a calculation of effective masses (r2SCAN on HSE06's structure, without spin-orbit coupling) run on BiO6SbSr2 in P2_1/c, No. 14 finished: smallest principal effective mass of holes = 0.78 m0, highest hole effective mass in any crystal direction = 3.53 m0, separation ΔE between the top valence band and the next lower band at the hole band edge = 0.00 eV, smallest vertical gap to the next band up among states near the conduction band edge = 0.08 eV, smallest energy separation to the next band among states near the valence band maximum = 0.00 eV, absolute CBM offset between spin channels = 0.00 eV
a calculation of effective masses (r2SCAN on HSE06's structure, without spin-orbit coupling) run on SnWO4 in I41/a finished: smallest principal effective mass of holes = 0.99 m0, highest hole effective mass in any crystal direction = 2.76 m0, separation ΔE between the top valence band and the next lower band at the hole band edge = 0.73 eV, smallest vertical gap to the next band up among states near the conduction band edge = 0.38 eV, smallest energy separation to the next band among states near the valence band maximum = 0.29 eV
a calculation of effective masses (r2SCAN on HSE06's structure, without spin-orbit coupling) run on CdZnSeS in Pmm2 finished: smallest principal effective mass of holes = 0.23 m0, highest hole effective mass in any crystal direction = 4.16 m0, separation ΔE between the top valence band and the next lower band at the hole band edge = 0.14 eV, smallest vertical gap to the next band up among states near the conduction band edge = 2.08 eV, smallest energy separation to the next band among states near the valence band maximum = 0.06 eV, larger of the average electron and hole effective masses in r2SCAN = 0.53 m0
a calculation of effective masses (r2SCAN on HSE06+D3's structure, without spin-orbit coupling) run on CdGaInS4 in R3m, No. 160 finished: smallest principal effective mass of holes = 1.27 m0, separation ΔE between the top valence band and the next lower band at the hole band edge = 0.00 eV, smallest vertical gap to the next band up among states near the conduction band edge = 0.89 eV, smallest energy separation to the next band among states near the valence band maximum = 0.00 eV
a calculation of effective masses (r2SCAN on HSE06's structure, without spin-orbit coupling) run on CdInPS in Pmn2_1, No. 31 finished: smallest principal effective mass of holes = 0.16 m0, separation ΔE between the top valence band and the next lower band at the hole band edge = 0.18 eV, smallest vertical gap to the next band up among states near the conduction band edge = 1.45 eV, smallest energy separation to the next band among states near the valence band maximum = 0.11 eV, larger of the average electron and hole effective masses in r2SCAN = 0.39 m0
a calculation of effective masses (r2SCAN on HSE06's structure, without spin-orbit coupling) run on BaCuSbSe3 in Cmcm, No. 63 finished: smallest principal effective mass of holes = 0.19 m0, highest hole effective mass in any crystal direction = 0.48 m0, separation ΔE between the top valence band and the next lower band at the hole band edge = 0.62 eV, smallest vertical gap to the next band up among states near the conduction band edge = 0.01 eV, smallest energy separation to the next band among states near the valence band maximum = 0.48 eV, larger of the average electron and hole effective masses in r2SCAN = 0.30 m0
a calculation of effective masses (r2SCAN on HSE06's structure, without spin-orbit coupling) run on CuCdSi3As5 in P1 finished: smallest principal effective mass of holes = 0.15 m0, highest hole effective mass in any crystal direction = 1.86 m0, separation ΔE between the top valence band and the next lower band at the hole band edge = 0.23 eV, smallest vertical gap to the next band up among states near the conduction band edge = 0.76 eV, smallest energy separation to the next band among states near the valence band maximum = 0.16 eV, larger of the average electron and hole effective masses in r2SCAN = 0.33 m0
r2SCAN+D4 run on I2N2TiZr in Pmm2, No. 25 finished: smallest principal effective mass of holes = 0.17 m0, highest hole effective mass in any crystal direction = 1.48 m0, separation ΔE between the top valence band and the next lower band at the hole band edge = 0.44 eV, average in-plane m_h* = 0.30 m0
a calculation of effective masses (r2SCAN on HSE06's structure, without spin-orbit coupling) run on CuTe2Y in P3m1, No. 156 finished: smallest principal effective mass of holes = 0.304 m0, highest hole effective mass in any crystal direction = 0.706 m0, separation ΔE between the top valence band and the next lower band at the hole band edge = 0.01 eV
a calculation of effective masses (r2SCAN on HSE06's structure, without spin-orbit coupling) run on MgCN2 (magnesium cyanamide) in R-3m, No. 166 finished: smallest principal effective mass of holes = 1.43 m0, highest hole effective mass in any crystal direction = 1.69 m0, separation ΔE between the top valence band and the next lower band at the hole band edge = 0.00 eV, minimum vertical separation between the two lowest conduction bands near the CBM (r2SCAN) = 3.02 eV, smallest energy separation to the next band among states near the valence band maximum = 0.00 eV
r2SCAN+U+rVV10 run on MgMnBr4 in R-3m finished: smallest principal effective mass of holes = 1.56 m0, separation ΔE between the top valence band and the next lower band at the hole band edge = 0.00 eV
a calculation of effective masses (r2SCAN on HSE06's structure, without spin-orbit coupling) run on As4CdSi2Zn in I-4, No. 82 finished: smallest principal effective mass of holes = 0.33 m0, highest hole effective mass in any crystal direction = 0.47 m0, separation ΔE between the top valence band and the next lower band at the hole band edge = 0.13 eV, smallest vertical gap to the next band up among states near the conduction band edge = 0.21 eV, smallest energy separation to the next band among states near the valence band maximum = 0.06 eV, absolute CBM offset between spin channels = 0.00 eV
a calculation of effective masses (r2SCAN on HSE06+D3's structure, without spin-orbit coupling) run on LiGaSe2 (lithium selenogallate) in I4/mcm, No. 140 finished: smallest principal effective mass of holes = 0.43 m0, highest hole effective mass in any crystal direction = 1.70 m0, separation ΔE between the top valence band and the next lower band at the hole band edge = 0.57 eV, smallest vertical gap to the next band up among states near the conduction band edge = 1.94 eV, smallest energy separation to the next band among states near the valence band maximum = 0.39 eV, larger of the average electron and hole effective masses in r2SCAN = 0.58 m0
a calculation of effective masses (r2SCAN on HSE06's structure, without spin-orbit coupling) run on SrSnO3 (strontium stannate) in Imma, No. 74 finished: smallest principal effective mass of holes = 1.39 m0, highest hole effective mass in any crystal direction = 2.90 m0, separation ΔE between the top valence band and the next lower band at the hole band edge = 0.54 eV, smallest vertical gap to the next band up among states near the conduction band edge = 3.74 eV, smallest energy separation to the next band among states near the valence band maximum = 0.15 eV
r2SCAN+D4 run on ScOCl (scandium oxychloride) in Pmmn, No. 59 finished: smallest principal effective mass of holes = 1.44 m0, highest hole effective mass in any crystal direction = 8.40 m0, separation ΔE between the top valence band and the next lower band at the hole band edge = 0.12 eV, intralayer anisotropy factor of m_e* (largest/smallest) = 3.8, lightest in-plane electron effective mass = 0.86 m0
a calculation of effective masses (r2SCAN on HSE06's structure, without spin-orbit coupling) run on HgS4SiTl2 in I-42m, No. 121 finished: smallest principal effective mass of holes = 1.26 m0, highest hole effective mass in any crystal direction = 1.88 m0, separation ΔE between the top valence band and the next lower band at the hole band edge = 0.27 eV, smallest vertical gap to the next band up among states near the conduction band edge = 1.49 eV, smallest energy separation to the next band among states near the valence band maximum = 0.20 eV, absolute CBM offset between spin channels = 0.00 eV
a calculation of effective masses (r2SCAN on HSE06+D3's structure, without spin-orbit coupling) run on SbSCl in Pnma finished: smallest principal effective mass of holes = 0.45 m0, highest hole effective mass in any crystal direction = 1.17 m0, separation ΔE between the top valence band and the next lower band at the hole band edge = 0.72 eV, smallest vertical gap to the next band up among states near the conduction band edge = 0.30 eV, smallest energy separation to the next band among states near the valence band maximum = 0.45 eV
a calculation of effective masses (r2SCAN on HSE06's structure, without spin-orbit coupling) run on kesterite CZGSe finished: smallest principal effective mass of holes = 0.55 m0, highest hole effective mass in any crystal direction = 0.75 m0, separation ΔE between the top valence band and the next lower band at the hole band edge = 0.09 eV, smallest vertical gap to the next band up among states near the conduction band edge = 1.55 eV, smallest energy separation to the next band among states near the valence band maximum = 0.02 eV, larger of the average electron and hole effective masses in r2SCAN = 0.67 m0
a calculation of effective masses (r2SCAN on HSE06's structure, without spin-orbit coupling) run on BCuO2 in I-42d, No. 122 finished: smallest principal effective mass of holes = 6.80 m0, highest hole effective mass in any crystal direction = 47.08 m0, separation ΔE between the top valence band and the next lower band at the hole band edge = 0.19 eV, smallest vertical gap to the next band up among states near the conduction band edge = 3.31 eV, smallest energy separation to the next band among states near the valence band maximum = 0.00 eV
a calculation of effective masses (r2SCAN on HSE06's structure, without spin-orbit coupling) run on malayaite (CaO5SiSn) finished: smallest principal effective mass of holes = 1.33 m0, highest hole effective mass in any crystal direction = 24.85 m0, separation ΔE between the top valence band and the next lower band at the hole band edge = 0.46 eV, smallest vertical gap to the next band up among states near the conduction band edge = 2.60 eV, smallest energy separation to the next band among states near the valence band maximum = 0.29 eV
a calculation of effective masses (r2SCAN on HSE06+D3's structure, without spin-orbit coupling) run on Sn2SeS in Pmn21 finished: smallest principal effective mass of holes = 0.11 m0, highest hole effective mass in any crystal direction = 4.00 m0, separation ΔE between the top valence band and the next lower band at the hole band edge = 0.58 eV, smallest vertical gap to the next band up among states near the conduction band edge = 0.56 eV, smallest energy separation to the next band among states near the valence band maximum = 0.17 eV
a calculation of effective masses (r2SCAN on HSE06's structure, without spin-orbit coupling) run on GeNa2O6Te in R3, No. 146 finished: smallest principal effective mass of holes = 13.66 m0, highest hole effective mass in any crystal direction = 34.41 m0, separation ΔE between the top valence band and the next lower band at the hole band edge = 0.16 eV, smallest vertical gap to the next band up among states near the conduction band edge = 3.21 eV, smallest energy separation to the next band among states near the valence band maximum = 0.01 eV
a calculation of effective masses (r2SCAN on HSE06's structure, without spin-orbit coupling) run on Ba2PbTeO6 in C2/m finished: smallest principal effective mass of holes = 0.69 m0, highest hole effective mass in any crystal direction = 2.45 m0, separation ΔE between the top valence band and the next lower band at the hole band edge = 1.06 eV, smallest vertical gap to the next band up among states near the conduction band edge = 1.98 eV, smallest energy separation to the next band among states near the valence band maximum = 0.97 eV, absolute CBM offset between spin channels = 0.00 eV
a calculation of effective masses (r2SCAN on HSE06+D3's structure, without spin-orbit coupling) run on CuP3Si2 in Cmc2_1, No. 36 finished: smallest principal effective mass of holes = 0.49 m0, highest hole effective mass in any crystal direction = 1.51 m0, separation ΔE between the top valence band and the next lower band at the hole band edge = 0.01 eV, smallest vertical gap to the next band up among states near the conduction band edge = 0.00 eV, smallest energy separation to the next band among states near the valence band maximum = 0.00 eV, larger of the average electron and hole effective masses in r2SCAN = 0.69 m0
a calculation of effective masses (r2SCAN on HSE06's structure, without spin-orbit coupling) run on As2CdMg2 in P3m1, No. 156 finished: smallest principal effective mass of holes = 0.16 m0, highest hole effective mass in any crystal direction = 1.22 m0, separation ΔE between the top valence band and the next lower band at the hole band edge = 0.19 eV, smallest vertical gap to the next band up among states near the conduction band edge = 0.88 eV, smallest energy separation to the next band among states near the valence band maximum = 0.09 eV, larger of the average electron and hole effective masses in r2SCAN = 0.39 m0
a calculation of effective masses (r2SCAN on HSE06's structure, without spin-orbit coupling) run on β-zinc diphosphate finished: smallest principal effective mass of holes = 0.97 m0, highest hole effective mass in any crystal direction = 5.73 m0, separation ΔE between the top valence band and the next lower band at the hole band edge = 0.56 eV, smallest vertical gap to the next band up among states near the conduction band edge = 3.10 eV, smallest energy separation to the next band among states near the valence band maximum = 0.41 eV
a calculation of effective masses (r2SCAN on HSE06's structure, without spin-orbit coupling) run on LiAlSeS in Cc finished: smallest principal effective mass of holes = 0.98 m0, highest hole effective mass in any crystal direction = 8.17 m0, separation ΔE between the top valence band and the next lower band at the hole band edge = 0.43 eV, minimum vertical separation between the two lowest conduction bands near the CBM (r2SCAN) = 0.49 eV, smallest energy separation to the next band among states near the valence band maximum = 0.17 eV, absolute CBM offset between spin channels = 0.00 eV
a calculation of effective masses (r2SCAN on HSE06+D3's structure, without spin-orbit coupling) run on Cl9In7Se6Zr2 in P-6, No. 174 finished: smallest principal effective mass of holes = 5.02 m0, separation ΔE between the top valence band and the next lower band at the hole band edge = 0.75 eV, smallest vertical gap to the next band up among states near the conduction band edge = 0.08 eV, smallest energy separation to the next band among states near the valence band maximum = 0.38 eV, absolute CBM offset between spin channels = 0.00 eV, energy separation between the VBM and the opposite-spin valence band edge = 0.00 eV
a calculation of effective masses (r2SCAN on HSE06's structure, without spin-orbit coupling) run on CsGeF3 in R3m finished: smallest principal effective mass of holes = 1.06 m0, highest hole effective mass in any crystal direction = 1.33 m0, separation ΔE between the top valence band and the next lower band at the hole band edge = 3.00 eV, smallest vertical gap to the next band up among states near the conduction band edge = 0.00 eV, smallest energy separation to the next band among states near the valence band maximum = 3.00 eV, larger of the average electron and hole effective masses in r2SCAN = 1.23 m0
r2SCAN+rVV10 run on Br2Ca2P2Th in R-3m, No. 166 finished: smallest principal effective mass of holes = 0.77 m0, hole DOS mass = 2.73 m0, separation ΔE between the top valence band and the next lower band at the hole band edge = 0.00 eV, smallest energy separation to the next band among states near the valence band maximum = 0.00 eV, energy separation between the VBM and the opposite-spin valence band edge = 0.00 eV
a calculation of effective masses (r2SCAN on HSE06's structure, without spin-orbit coupling) run on defect chalcopyrite Al2HgS4 finished: smallest principal effective mass of holes = 2.29 m0, highest hole effective mass in any crystal direction = 2.37 m0, separation ΔE between the top valence band and the next lower band at the hole band edge = 0.34 eV, minimum vertical separation between the two lowest conduction bands near the CBM (r2SCAN) = 1.45 eV, smallest energy separation to the next band among states near the valence band maximum = 0.17 eV, absolute CBM offset between spin channels = 0.00 eV
a calculation of effective masses (r2SCAN on HSE06's structure, without spin-orbit coupling) run on GaO6SbSn in P312, No. 149 finished: smallest principal effective mass of holes = 1.80 m0, highest hole effective mass in any crystal direction = 22.37 m0, separation ΔE between the top valence band and the next lower band at the hole band edge = 0.42 eV, minimum vertical separation between the two lowest conduction bands near the CBM (r2SCAN) = 5.00 eV, smallest energy separation to the next band among states near the valence band maximum = 0.00 eV